First-principles data

Rb3Y2PuSe6 (C2/m, #12); r2SCAN+rVV10; magnitude of the Pu spin magnetic moment with spin-orbit coupling: 4.65 μ_B; total spin moment M_spin with spin–orbit coupling (SOC): 4.86 μB per formula unit
AgRe2O8 (P-1, #2); r2SCAN+rVV10; magnitude of the Ag spin magnetic moment with spin-orbit coupling: 0.50 μ_B; total spin moment M_spin with spin–orbit coupling (SOC): 0.99 μB per formula unit
Mg14ZrBi (Amm2, #38); r²SCAN; magnitude of the Zr spin magnetic moment with spin-orbit coupling: 0.51 μ_B
RbCu2SnCl8 (P-1, #2); r2SCAN+U+rVV10; magnitude of the Cu spin magnetic moment with spin-orbit coupling: 0.32 μ_B